Calculated properties

Calculations on CdZn5O6 in C222 with GGA-PBEsol yield a softest optical mode frequency at q = 0 (negative if unstable) of 83.52 cm^-1, a κl,avg (300 K) of 16.19 W m⁻¹ K⁻¹ and an average κL at 300 K (isotopically pure) of 17.20 W m⁻¹ K⁻¹.
With r²SCAN+D3(BJ), we obtain for ZrSn2S5Se in P3m1 a softest optical mode frequency at q = 0 (negative if unstable) of 21.35 cm^-1.
Calculations on PdMn2Nb3 in #123 with r²SCAN yield a softest optical mode frequency at q = 0 (negative if unstable) of 73.33 cm^-1.
With GGA-PBEsol, we obtain for SnPd2Ti in #123 a softest optical mode frequency at q = 0 (negative if unstable) of 90.38 cm^-1.